gaseous GaF3(PMe3), name: trifluoro(trimethylphosphine)gallium by G0W0@ωB97X-D3(BJ)//ωB97X-D3(BJ) (remark: not checked against measurements) -> binding energy of occupied level 14 counted down from the HOMO, degenerate levels counted once 26.3 eV, binding energy of occupied level 15 counted down from the HOMO, degenerate levels counted once 34.5 eV
gaseous Mg(NEtMe)2, name: bis(ethylmethylamido)magnesium by G0W0@ωB97X-D3(BJ)//ωB97X-D3(BJ) (remark: not checked against measurements) -> binding energy of occupied level 14 counted down from the HOMO, degenerate levels counted once 24.0 eV, binding energy of occupied level 15 counted down from the HOMO, degenerate levels counted once 26.7 eV